At the GGA-PBEsol level, Be3HgZn3Te7 (R3m) shows a mean atomic volume of 26.3 Å³/atom. According to GGA-PBEsol, YSc3In2N6 (Amm2) (-3.6% biaxial strain in the (001) plane, other dimensions held) (remark: doubtful: two programs disagree under PBEsol) has a directionally averaged hole effective mass (harmonic mean) of 0.482 m0.